Computed values

rev-vdW-DF2 run on W(CO)6 on clean Cu(111), coverage 1.14 × 10¹⁴ cm⁻², molecular state (remark: at best metastable, as a reacted form is lower in r2SCAN+rVV10) finished: shortest interfacial C-Cu bond, adsorbate C to substrate Cu = 2.02 Å